DFT results

DFT (PBEsol) run on rock-salt SrO, ε_biax = +2.4% in the (110) plane finished: static dielectric constant = 23 [expt.: unstrained SrO (Fm-3m): static permittivity 13]
DFT (PBEsol) run on tetragonal KNaCdSe2 [#119] (remark: doubtful) finished: static dielectric constant = 18
DFT (PBEsol) run on tetragonal MgIn2S4 [#121] finished: static dielectric constant = 9
r2SCAN meta-GGA run on triclinic Ag4Zn2Si2Se3S5 [#1], [100] axis strained uniaxially by +4.5% finished: static dielectric constant = 9
r2SCAN meta-GGA run on Cs3RbAu2AsP [Pm] (remark: doubtful) finished: static dielectric constant = 13
r2SCAN meta-GGA run on monoclinic GaBAl4N6 [#8] finished: static dielectric constant = 9
DFT (PBEsol) run on monoclinic Na2HOCl [#11] finished: static dielectric constant = 7
DFT (PBEsol) run on rhombohedral NaLuTe2 [#166] finished: static dielectric constant = 16